When an H atom (neighbours Zn at 1.71 Å (which has 3 O), In at 2.04 Å (4 O), In at 2.13 Å (5 O); nearest O at 2.66 and 2.67 Å) at an O vacancy holding one H (charge -1; as H on metal; the missing O was bonded to 3 In and 2 Zn; nearest metals In at 1.8 Å, Zn at 2.1 Å, In at 2.3 Å, In at 2.8 Å and Zn at 2.9 Å) in amorphous In-Zn-O with In:Zn = 1:2 is calculated with HSE06 on r²SCAN geometries (remark: such values missed their lab check, which had only other elements; a learned potential made the glass; it may ionize in a larger cell; metals trap two of the electrons, and in HSE06 such forms are almost never as stable as charge +1; the sign means little, as η is near 1), the quadrupole coupling C_Q of ²H is 0.043 MHz and the field-gradient asymmetry η is 0.90.

We ran r²SCAN on an H atom (neighbours Ga at 1.63 Å (which has 3 O), Ga at 1.83 Å (4 O); nearest O at 2.41 and 2.46 Å) at interstitial H (charge -1; as H on metal; nearest metals Ga at 1.6 Å, Ga at 1.8 Å, Ga at 3.3 Å, Ga at 3.3 Å and Ga at 3.4 Å) in glassy Ga₂O₃ (remark: such values missed their lab check, which had only other elements; a learned potential made the glass; usually not the lowest form at this charge) and found that its quadrupole coupling C_Q of ²H is 0.080 MHz and its field-gradient asymmetry η is 0.20.